Task: estimate the PBEsol result for WPt (space group Pmma).
Answer: average volume per atom 15.1 Å^3/atom

Q: What does HSE06 give for rhombohedral CdHgSTe (space group R3m, #160)?
A: The heat of formation is -0.40 eV/atom.

Task: estimate the PBEsol result for hexagonal Pt2Mg (space group P-62m, #189).
Answer: bulk resistivity at room temperature 7.9 uOhm cm

Q: What does PBEsol give for Hg3SeTe2 (space group P3m1) (remark: without LO-TO splitting)?
A: The highest phonon wavenumber at q = 0 (without LO–TO splitting) is 159 cm^-1.

Task: estimate the GW (G0W0@PBEsol) result for rhombohedral ZnMg4Se5 (space group R-3m, #166).
Answer: theoretical minimum direct energy gap 2.309 eV

Q: What does PBEsol give for trigonal PdTiTe4 (space group P-3m1, #164)?
A: The average volume per atom is 25.2 Å^3/atom.

Task: estimate the PBEsol result for rhombohedral ZnCd4S4Se (space group R3m, #160) (+2.4% biaxial strain in the (0001) plane).
Answer: energy difference ΔE with respect to the unstrained lattice 8.840 meV per atom and average in-plane normal stress (+ tensile, − compressive) 2.404 GPa

Q: What does r²SCAN give for tetragonal ZnRu2Zr (space group P4/mmm, #123)?
A: The heat of formation is -0.34 eV/atom.

Task: estimate the PBEsol result for cubic SnNiLuLi (space group F-43m, #216).
Answer: theoretical bandgap 0.44 eV

Q: What does HSE06 give for orthorhombic Ga2Al2YSr (space group Imm2, #44)?
A: The average volume per atom is 21.3 Å^3/atom.

Task: estimate the optB88-vdW result for rhombohedral Bi2AsS (space group R-3m, #166).
Answer: wavenumber of the lowest-lying optical phonon at the Brillouin zone centre (negative if imaginary) 32.71 cm^-1

Q: What does PBEsol give for rhombohedral B2NP (space group R3m, #160) (+1.5% biaxial strain in the (10-10) plane)?
A: The average volume per atom is 8.9 Å^3/atom.

Task: estimate the PBEsol result for trigonal Bi2Au2CaBa (space group P-3m1, #164).
Answer: incompressibility 47 GPa

Q: What does HSE06 give for CaHf2Ir2 (space group I4/mmm)?
A: The theoretical bandgap is 0.00 eV.

Task: estimate the r²SCAN result for Ca2Pt2CoNiP4 (space group C222) (remark: without LO-TO splitting).
Answer: highest phonon wavenumber at q = 0 (without LO–TO splitting) 389 cm^-1

Q: What does PBEsol give for orthorhombic AgCdAu6 (space group Cmmm, #65)?
A: The heat of formation is -0.09 eV/atom.

Q: What does r²SCAN give for hexagonal RhMn5 (space group P-62m, #189)?
A: The density ρ is 9.524 g/cc, the average nearest-neighbour interatomic distance is 2.460 Å, the a is 4.369 Å, the c lattice constant is 3.983 Å and the mean Rh-site bond distance (CN = 12) is 2.510 Å.

Task: estimate the GFN1-xTB (tight binding) result for B4P2NSb (space group P-4m2).
Answer: C11 370.5 GPa, C12 49.21 GPa, C13 106.0 GPa, C33 310.3 GPa and C44 -5259 GPa

Q: What does M05-2X give for hexagonal ScRbPH (space group P63mc, #186)?
A: The theoretical bandgap is 4.93 eV.

Task: estimate the HSE06 result for hexagonal SnHgYb (space group P63mc, #186) (+2% biaxial strain in the (0001) plane, other dimensions held).
Answer: energy difference ΔE with respect to the unstrained lattice 8.713 meV per atom and average in-plane normal stress (+ tensile, − compressive) 2.454 GPa

Task: estimate the r²SCAN result for rhombohedral Rh5Mg (space group R32, #155) (+2.4% biaxial strain in the (0001) plane, other dimensions held).
Answer: electronic density of states near the Fermi level (within about 0.2 eV) 1.460 states/eV per atom, energy difference ΔE with respect to the unstrained lattice 23.83 meV per atom and average in-plane normal stress (+ tensile, − compressive) 10.43 GPa

Q: What does r²SCAN give for Cr3Si-type PtV3?
A: The electronic density of states near the Fermi level (within about 0.2 eV) is 1.371 states/eV per atom.

Task: estimate the r2SCAN+rVV10 result for trigonal Ti3STe5 (space group P3m1, #156).
Answer: average volume per atom 26.1 Å^3/atom

Q: What does PBEsol give for tetragonal Cd2SSe (space group I41/amd, #141) (at 2 GPa)?
A: The average volume per atom is 20.5 Å^3/atom.